Calculated properties

At the r2SCAN, from the optical spectrum level, Zn2Y5Sb [I4/mcm, No. 140] shows a ħω_p (Drude) of 1.80 eV.
According to r2SCAN+rVV10, Ge4Se3S [P-1, No. 2] has a formation energy of -0.23 eV atom⁻¹.
At the DFT-r2SCAN level, calcium scandate [Pnma, No. 62] shows a high-frequency relative permittivity of 4.21, a min ω_opt(Γ) of 106 cm-1 and a highest phonon frequency at Γ with the non-analytical term correction of 717 cm-1.
According to DFT-HSE06, SrGeTeO6 [P312] has a theoretical Eg (direct) of 5.32 eV and a theoretical band gap in the presence of spin-orbit coupling of 5.13 eV.